diamond-cubic Ge [Fd-3m, cubic], N_Ge-V_Ge, at the measured lattice, charge 0, spin 1/2, about Cs symmetry, nucleus: Ge with 3 Ge at 2.45 to 2.47 Å, with the most spin
functional: DD-PBE0 on HSE06 geometries
remark: probably depends on the cell's size; sensitive to the k-mesh; rough, as it's sensitive to the k-mesh; the isotropic part lacks core polarization
a_iso(⁷³Ge): -137 MHz
b(⁷³Ge) (hyperfine tensor with A∥ = a + 2b): -12.4 MHz

zinc-blende Si0.5Ge0.5 [F-43m, cubic], point defect Cr_i, an ordered alloy, charge +1, spin 5/2, about Td symmetry, nucleus: Ge with 4 Si at 2.39 to 2.40 Å, 4.9 Å from the atom with the most spin, mean of 4 alike
functional: DD-PBE0 on HSE06 geometries
remark: the isotropic part lacks core polarization
a_iso(⁷³Ge): -2.09 MHz
b(⁷³Ge) (hyperfine tensor with A∥ = a + 2b): -0.13 MHz

rutile GeO2 [P42/mnm], Mn on Ge's site, charge 0, spin 3/2, about D2h symmetry, nucleus: Ge with 6 O at 1.87 to 1.91 Å, 3.43 Å from the atom with the most spin, mean of 4 alike
functional: r2SCAN on HSE06 geometries
remark: the isotropic part lacks core polarization
a_iso(⁷³Ge): -0.94 MHz
b(⁷³Ge) (hyperfine tensor with A∥ = a + 2b): -0.09 MHz

wurtzite AlN [P63mc], C on N's site next to Ge on Al's site, charge -1, spin 1/2, about Cs symmetry, nucleus: Ge with 1 C at 1.91 Å and 3 N at 2.02 to 2.05 Å, part of the defect and with the most spin
functional: HSE06
remark: this charge is never the stable one; the isotropic part lacks core polarization
a_iso(⁷³Ge): -505 MHz
b(⁷³Ge) (hyperfine tensor with A∥ = a + 2b): -10.3 MHz